triclinic Ca2(Se2O5)(SeO3) in P-1
functional: r2SCAN shifted to the HSE06 gap
refractive index at 589 nm (at 35° from b): 1.80
refractive index at 589 nm (at 28° from a): 1.83
refractive index at 589 nm (at 50° from c): 1.95

triclinic Li2SrHfCl8 in P-1
functional: r2SCAN+rVV10 shifted to the HSE06 gap
refractive index at 589 nm (at 47° from b): 1.73
refractive index at 589 nm (at 26° from c): 1.76
refractive index at 589 nm (at 34° from a): 1.78

ScAl2B28 in P1
functional: r2SCAN shifted to the HSE06 gap
refractive index at 589 nm (at 51° from c): 2.96
refractive index at 589 nm (at 39° from c): 3.33
refractive index at 589 nm (at 12° from a): 3.43

monoclinic strontium nickel tungstate in C2/m
functional: r2SCAN+U shifted to the HSE06 gap
refractive index at 589 nm (along b): 2.18
refractive index at 589 nm (nearly perpendicular to the bc plane): 2.19
refractive index at 589 nm (at 3° from c): 2.20

orthorhombic ScAsS3 in Pnma
functional: r2SCAN+rVV10 shifted to the HSE06 gap
refractive index at 589 nm (along a): 3.09
refractive index at 589 nm (along b): 3.19
refractive index at 589 nm (along c): 3.16

monoclinic ordered Na1.5Li0.5PaSe3 in C2/m
functional: r2SCAN+rVV10 shifted to the HSE06 gap
refractive index at 589 nm (perpendicular to the ab plane): 2.30
refractive index at 589 nm (along b): 2.46
refractive index at 589 nm (along a): 2.46

tetragonal Fr2NbBr4Cl2 in I4/mmm
functional: r2SCAN+rVV10 shifted to the HSE06 gap
refractive index at 589 nm (across c): 1.98
refractive index at 589 nm (along c): 1.95

monoclinic Sr2LuRuO6 in P2_1/c
functional: r2SCAN shifted to the HSE06 gap
refractive index at 589 nm (at 11° from a): 2.40
refractive index at 589 nm (along b): 2.40
refractive index at 589 nm (at 24° from c): 2.44

tetragonal NaBiCu2O4 in P4/nmm
functional: r2SCAN shifted to the HSE06 gap
refractive index at 589 nm (across c): 2.64
refractive index at 589 nm (along c): 2.03

orthorhombic KHoMo2O8 in Pbcn
functional: r2SCAN shifted to the HSE06 gap
refractive index at 589 nm (along a): 2.00
refractive index at 589 nm (along b): 2.00
refractive index at 589 nm (along c): 1.98

monoclinic C4H10HgS2 in C2/c
functional: r2SCAN+rVV10 shifted to the HSE06 gap
refractive index at 589 nm (along b): 1.86
refractive index at 589 nm (at 40° from a): 1.94
refractive index at 589 nm (at 35° from c): 2.13

rhombohedral Ba2MgTe3O12 in R-3m
functional: r2SCAN shifted to the HSE06 gap
refractive index at 589 nm (across c): 1.86
refractive index at 589 nm (along c): 1.92

C8H5CrNO3 in P21/c
functional: r2SCAN+rVV10 shifted to the HSE06 gap
refractive index at 589 nm (at 52° from c): 1.96
refractive index at 589 nm (along b): 2.03
refractive index at 589 nm (at 30° from a): 2.06

monoclinic Rb2WBr4Cl2 in C2/m
functional: r2SCAN+U+rVV10 shifted to the HSE06 gap
refractive index at 589 nm (at 23° from a): 2.11
refractive index at 589 nm (at 21° from b): 2.16
refractive index at 589 nm (at 11° from c): 2.21

monoclinic LiLa2MoO6 in P2_1/c
functional: r2SCAN+U shifted to the HSE06 gap
refractive index at 589 nm (nearly perpendicular to the ab plane): 1.91
refractive index at 589 nm (at 9° from a): 2.33
refractive index at 589 nm (along b): 2.34

rhombohedral EuZr(BO3)2 in R-3
functional: r2SCAN shifted to the HSE06 gap
refractive index at 589 nm (across c): 1.96
refractive index at 589 nm (along c): 1.98

rhombohedral LaAu3F12 in R-3c
functional: r2SCAN shifted to the HSE06 gap
refractive index at 589 nm (across c): 1.71
refractive index at 589 nm (along c): 1.55

MgScInTe3 in Cmcm
functional: r2SCAN+rVV10 shifted to the HSE06 gap
refractive index at 589 nm (along a): 4.22
refractive index at 589 nm (along b): 3.96
refractive index at 589 nm (along c): 4.06

tetragonal Li2SrUF8 in I-4
functional: r2SCAN+U shifted to the HSE06 gap
refractive index at 589 nm (across c): 1.51
refractive index at 589 nm (along c): 1.53

orthorhombic Cs3HSe in Pmmn
functional: r2SCAN+rVV10 shifted to the HSE06 gap
refractive index at 589 nm (along a): 2.05
refractive index at 589 nm (along b): 2.02
refractive index at 589 nm (along c): 2.10

trigonal BaNi(PO4)2 in P-3
functional: r2SCAN+U shifted to the HSE06 gap
refractive index at 589 nm (across c): 2.46
refractive index at 589 nm (along c): 2.57

triclinic RaFe2(PO4)2 in P-1
functional: r2SCAN+U shifted to the HSE06 gap
refractive index at 589 nm (nearly perpendicular to the ab plane): 1.77
refractive index at 589 nm (at 37° from a): 1.79
refractive index at 589 nm (at 8° from b): 1.80

CsAcTa2O7 in P4/mmm
functional: r2SCAN shifted to the HSE06 gap
refractive index at 589 nm (across c): 1.97
refractive index at 589 nm (along c): 2.02

monoclinic CsMnHP3O10 in C2
functional: r2SCAN+U shifted to the HSE06 gap
refractive index at 589 nm (nearly perpendicular to the ab plane): 1.55
refractive index at 589 nm (along b): 1.65
refractive index at 589 nm (at 6° from a): 1.67

orthorhombic NH4FrF2 in Pnma
functional: r2SCAN shifted to the HSE06 gap
refractive index at 589 nm (along a): 1.50
refractive index at 589 nm (along b): 1.51
refractive index at 589 nm (along c): 1.51

monoclinic PbBeSiO4 in Cm
functional: r2SCAN shifted to the HSE06 gap+SOC
refractive index at 589 nm (at 4° from a): 1.92
refractive index at 589 nm (nearly perpendicular to the ab plane): 1.95
refractive index at 589 nm (along b): 1.96

monoclinic Cm2(CN2)3 in C2/m
functional: r2SCAN shifted to the HSE06 gap
refractive index at 589 nm (along b): 1.92
refractive index at 589 nm (at 3° from a): 1.95
refractive index at 589 nm (nearly perpendicular to the ab plane): 2.74

NaHgAsO4 in Cmcm
functional: r2SCAN shifted to the HSE06 gap
refractive index at 589 nm (along a): 1.82
refractive index at 589 nm (along b): 1.92
refractive index at 589 nm (along c): 2.00

rhombohedral AcInTe2 in R-3m
functional: r2SCAN+rVV10 shifted to the HSE06 gap
refractive index at 589 nm (across c): 3.56
refractive index at 589 nm (along c): 3.64

Mn2Ta2O7 in C2/m
functional: r2SCAN+U shifted to the HSE06 gap
refractive index at 589 nm (at 3° from a): 1.93
refractive index at 589 nm (nearly perpendicular to the ab plane): 1.97
refractive index at 589 nm (along b): 2.00

Mg3Mn3O4(BO3)2 in P1
functional: r2SCAN+U shifted to the HSE06 gap
refractive index at 589 nm (at 27° from a): 1.95
refractive index at 589 nm (at 42° from c): 2.07
refractive index at 589 nm (at 49° from c): 2.21

Cs2MgSiS4 in Fddd
functional: r2SCAN+rVV10 shifted to the HSE06 gap
refractive index at 589 nm (along a): 1.99
refractive index at 589 nm (along b): 1.95
refractive index at 589 nm (along c): 1.94